DFT results

1. amorphous Si:H at 10 at.% H concentration (cell composition H12Si108), reaction Si-Si + HCl → Si-Cl + H-Si of one molecule with one Si-Si bond, at one reaction site screened for a low transition-state energy, with a 2.29 Å bond, first shell of attacked Si: 4 Si, of leaving Si: 4 Si at 62°, 111° and 138° from that bond: PBE0-D3(BJ) on r2SCAN+rVV10 geometries (remark: a learned potential made the glass; the attacked bond doesn't fully break) computed HOMO–LUMO gap of the transition-state cell at Γ 2.21 eV, computed E_g(Γ) of the product cell 2.17 eV